Calculated properties

At the DFT-PBE level, orthorhombic Fe₂Tb₃Si₃ [Cmcm, orthorhombic] shows a length of lattice vector a of 4.096 Å, a lattice constant b of 10.59 Å and a c-axis length of 13.66 Å.
At the DFT-r2SCAN level, hexagonal In₆Ag₄Rb [P6̄m2, hexagonal] (P = 2 GPa) shows a length of lattice vector a of 8.109 Å, a c-axis length of 4.526 Å, a ρ of 7.769 g/cm3, an average nearest-neighbor distance of 2.930 Å, a minimum distance from In to its nearest neighbors of 2.840 Å and a first-shell In bond distance (max.) of 3.608 Å.
At the DFT-PBEsol level, Sc2AlGaN4 [P3m1] shows a length of lattice vector a of 3.343 Å, a c-axis length of 31.06 Å, a ρ of 4.021 g/cm3, an average nearest-neighbor distance of 1.962 Å, a minimum distance from Ga to its nearest neighbors of 1.950 Å and a first-shell Ga bond distance (max.) of 2.004 Å.
At the DFT-PBE level, Cu shows a length of lattice vector a of 3.633 Å, a ρ of 8.805 g/cm3 and an average nearest-neighbor distance of 2.569 Å. Measurements on it find a = 3.615 Å (ccp) and a density of 8.96 g/cm³ (fc cubic, 293 K).
At the DFT-r2SCAN level, Zr2WMoN4 [Cm] shows a length of lattice vector a of 12.71 Å, a lattice constant b of 2.991 Å, a c-axis length of 5.114 Å, a ρ of 9.648 g/cm3, an average nearest-neighbor distance of 2.205 Å and a conventional unit cell angle β of 113.4 degrees.
According to DFT-PBEsol, rhombohedral Cd₄SeTe₃ [R3m, rhombohedral] has a length of lattice vector a of 4.524 Å, a c-axis length of 44.25 Å, a ρ of 5.790 g/cm3 and an average nearest-neighbor distance of 2.744 Å.
According to DFT-PBE, orthorhombic VHf₂CN₂ [Immm, orthorhombic] ((001)-plane biaxial strain: +1.2%) (remark: doubtful) has a length of lattice vector a of 3.230 Å, a lattice constant b of 4.443 Å, a c-axis length of 9.422 Å, a ρ of 11.00 g/cm3, an average nearest-neighbor distance of 2.221 Å and a minimum distance from N to its nearest neighbors of 2.221 Å.
At the DFT-PBEsol level, HfVO4 [Cmmm] (-3% biaxial strain in the (001) plane) shows a length of lattice vector a of 6.331 Å, a lattice constant b of 6.392 Å, a c-axis length of 3.161 Å, a ρ of 7.619 g/cm3, an average nearest-neighbor distance of 1.922 Å and a minimum distance from V to its nearest neighbors of 1.857 Å.
According to DFT-PBEsol, orthorhombic Al₂Ru₃Nb [Cmmm, orthorhombic] (+2.4% [001] uniaxial strain) has a length of lattice vector a of 4.255 Å, a lattice constant b of 12.65 Å, a c-axis length of 3.145 Å, a ρ of 8.826 g/cm3, an average nearest-neighbor distance of 2.619 Å and a minimum distance from Nb to its nearest neighbors of 2.646 Å.
According to DFT-PBEsol, cubic SnAuRhMn [F4̄3m, cubic] (P = 15 GPa) has a length of lattice vector a of 6.209 Å, a ρ of 13.14 g/cm3, an average nearest-neighbor distance of 2.688 Å and an average Au-site bond length (8 nearest neighbors) of 2.688 Å.
At the PBE+D3(BJ) level, wurtzite InN [P63mc] shows a length of lattice vector a of 3.558 Å, a c-axis length of 5.750 Å, a ρ of 6.788 g/cm3, an average nearest-neighbor distance of 2.169 Å and a minimum In–neighbor distance d_min of 2.169 Å. Experimentally, it has a = 3.533, c = 5.693 Å (300 K) and a density of 6.99 g/cm³ (wurtzite).
At the PBE+D3(BJ) level, 1T-HfSe₂ [P3̄m1, trigonal] shows a length of lattice vector a of 3.716 Å, a c-axis length of 6.066 Å, a ρ of 7.702 g/cm3, an average nearest-neighbor distance of 2.669 Å, a minimum distance from Hf to its nearest neighbors of 2.669 Å and a first-shell Hf bond distance (max.) of 2.669 Å. When it is measured, a = 3.745, c = 6.16 Å (hexagonal) and the density is 7.46 g/cm³.
At the DFT-PBEsol level, orthorhombic InNi₂ZrCd [Cmmm, orthorhombic] (+1% [001] uniaxial strain) shows a length of lattice vector a of 9.485 Å, a lattice constant b of 9.806 Å, a c-axis length of 3.577 Å, a ρ of 8.702 g/cm3, an average nearest-neighbor distance of 2.569 Å and a minimum distance from Cd to its nearest neighbors of 2.702 Å.
According to DFT (LDA), hexagonal Al₆CuNi [P6̄m2, hexagonal] (P = 3 GPa) has a length of lattice vector a of 4.180 Å, a c-axis length of 7.465 Å, a ρ of 4.176 g/cm3, an average nearest-neighbor distance of 2.418 Å, a minimum distance from Ni to its nearest neighbors of 2.406 Å and a first-shell Ni bond distance (max.) of 2.737 Å.
According to r²SCAN+rVV10, hexagonal ReWS₄ [P6̄m2, hexagonal] (P = 6 GPa) has a length of lattice vector a of 3.129 Å, a c-axis length of 11.64 Å, a ρ of 8.381 g/cm3 and an average nearest-neighbor distance of 2.386 Å.
At the DFT-PBE level, rhombohedral SnHfZn₂O₆ [R3, rhombohedral] (-1.5% [0001] uniaxial strain) shows a length of lattice vector a of 5.358 Å, a c-axis length of 14.16 Å, a ρ of 7.416 g/cm3, an average nearest-neighbor distance of 2.017 Å, a minimum distance from Zn to its nearest neighbors of 1.996 Å and a first-shell Zn bond distance (max.) of 2.016 Å.
At the DFT-r2SCAN level, RbNiCl3 [P63/mmc] (+1% uniaxial strain along [0001]) shows a length of lattice vector a of 6.958 Å, a c-axis length of 5.943 Å, a ρ of 3.339 g/cm3, an average nearest-neighbor distance of 2.620 Å, a minimum distance from Ni to its nearest neighbors of 2.405 Å and a first-shell Ni bond distance (max.) of 2.405 Å. When unstrained RbNiCl3 (P63/mmc) is measured, a = 6.95, c = 5.9 Å (298 K).
According to PBE+U, trigonal CoBa₃Si₂O₈ [P3̄m1, trigonal] has a length of lattice vector a of 5.665 Å and a c-axis length of 7.336 Å.
According to DFT (LDA), trigonal Ge₃C [P3m1, trigonal] has a length of lattice vector a of 3.576 Å, a c-axis length of 11.98 Å, a ρ of 5.755 g/cm3, an average nearest-neighbor distance of 2.122 Å, a minimum distance from C to its nearest neighbors of 1.970 Å and a first-shell C bond distance (max.) of 2.144 Å.
According to PBE+U, Cu2PtV2O7 [Imma] has a length of lattice vector a of 6.436 Å, a lattice constant b of 14.28 Å and a c-axis length of 7.830 Å.
At the DFT-PBEsol level, tetragonal SnCeSr₂O₆ [P4/mmm, tetragonal] (P = 6 GPa) shows a length of lattice vector a of 5.884 Å, a c-axis length of 4.188 Å, a ρ of 6.071 g/cm3, an average nearest-neighbor distance of 2.217 Å, a minimum distance from Sn to its nearest neighbors of 2.000 Å and a first-shell Sn bond distance (max.) of 2.094 Å.
According to DFT-PBE, monoclinic GeSiN₂O [Cm, monoclinic] (-1% [100] uniaxial strain) has a length of lattice vector a of 5.616 Å, a lattice constant b of 9.193 Å, a c-axis length of 5.037 Å, a ρ of 3.697 g/cm3, an average nearest-neighbor distance of 1.720 Å and a minimum distance from O to its nearest neighbors of 1.645 Å.
At the DFT-PBEsol level, monoclinic Mo₂WTa₂ [C2/m, monoclinic] ((001)-plane biaxial strain: +0.5%) shows a length of lattice vector a of 13.15 Å, a lattice constant b of 4.519 Å, a c-axis length of 2.769 Å, a ρ of 15.04 g/cm3, an average nearest-neighbor distance of 2.745 Å and a minimum distance from Mo to its nearest neighbors of 2.740 Å.
According to DFT-r2SCAN, GaAl2N3 [C222] has a length of lattice vector a of 4.415 Å, a lattice constant b of 13.24 Å, a c-axis length of 4.409 Å, a ρ of 4.270 g/cm3, an average nearest-neighbor distance of 1.900 Å and a minimum distance from N to its nearest neighbors of 1.887 Å.